First-principles data

Within r²SCAN, the (110) facet of NaAg₃HfTe₄ (space group P4̄3m, No. 215) is found to have a surface formation energy of 0.36 J/m^2.